When the (001) surface of Ag2Te2S (space group C2/m) is calculated with r2SCAN (remark: on (001), O next to Te, H to S), the E_ads(dissociated H2O, adjacent fragments, r2SCAN) is 0.75 eV.